Calculated properties

HfZr<sub>2</sub>GeO<sub>8</sub> (space group Cmmm, orthorhombic) / MS1 / formation energy: -3.07 eV/atom
Li<sub>2</sub>PbGeS<sub>3</sub>Se (space group Cc, monoclinic) / WC (remark: doubtful: it includes the strain energy of another functional's geometry) / formation energy: -0.89 eV/atom